DFT results

monoclinic ZrSn₂S₂Se₄ (C2/m, monoclinic), isolated sheet, 1 layer thick; SevenNet-l3i5+D3(BJ) (machine-learned potential); formation energy -0.65 eV per atom
(110) orthorhombic Ti₂ZnGe₃ surface (Amm2, orthorhombic), d_slab = 7.7 Å; PBEsol; average DOS within approximately ±0.2 eV of the Fermi level 0.641 states/eV per atom
(101̄0) Ti₂GaC MAX phase surface, d_slab = 5.3 Å; SevenNet-l3i5 (machine-learned potential); surface energy γ 1.85 J/m^2
(112̄0) hexagonal Hf₃O surface (P6₃22, hexagonal), d_slab = 13.8 Å; HSE06; WF 3.37 eV
indium antimonide-IV (Cmcm, orthorhombic), Ag on the In site (site 2 of 2), 1 in every 12 substituted; HSE03; average DOS within approximately ±0.4 eV of the Fermi level 0.328 states/eV per atom
Ba5SrTiO8 (Immm); rigid-ion Morse (force field); cell volume per atom 20.0 Å³ per atom
(100) monoclinic hafnium oxide surface (P2₁/c, monoclinic), d_slab = 5.0 Å; PBEsol; ionization potential (IP) 7.36 eV
PtSiSb (Pbca), neutral Pt-on-Sb antisite, 24-atom cell; HSE06; computed HOMO-LUMO energy gap ΔE_HL 0.000 eV